Calculated properties

PBEsol on HSE06 geometries predicts that vanadium (V, which isn't a vacancy) on Si's site next to a vacancy of C in 4H-SiC (P63mc) (4H polytype, charge +1, spin 1, on the hexagonal site of C and the hexagonal site of Si, about C3v symmetry, nucleus: C with 4 Si at 1.88 to 1.89 Å, 3.83 Å from the atom with the most spin, mean of 3 alike) has a ¹³C Fermi contact term a of 1.05 MHz, an anisotropic ¹³C HFC A_aniso (A∥ = A_iso + 2A_aniso) of 0.33 MHz and a N↑ − N↓ in the atom's Voronoi cell of 0.001 electrons.
PBEsol on HSE06 geometries gives W on C's site in C (Fd-3m) (charge 0, spin 1, about Td symmetry, nucleus: C with 3 C at 1.50 Å and 1 W at 1.87 Å, 1.87 Å from the atom with the most spin, mean of 4 alike) a ¹³C Fermi contact term a of -10.7 MHz, an anisotropic ¹³C HFC A_aniso (A∥ = A_iso + 2A_aniso) of 0.28 MHz and a N↑ − N↓ in the atom's Voronoi cell of 0.053 electrons.